{"compound": "V6NiSi", "space_group": "Pm-3", "system": "(312) surface", "method": "r²SCAN", "work function Φ [eV]": 4.00}
{"compound": "Pd2CdAl", "space_group": "P4/mmm", "method": "r²SCAN", "calculated band gap E_g [eV]": 0.00}
{"compound": "(3 1 0) As₂TeS₆ surface", "space_group": "C2/m", "method": "r²SCAN+D4", "remark": "perhaps lowered by a distortion", "surface energy σ [J m-2]": 0.16}
{"compound": "ZnZrNb₂O₈", "space_group": "P2", "method": "r²SCAN", "magnetization M [Bohr magnetons per atom]": 0.00}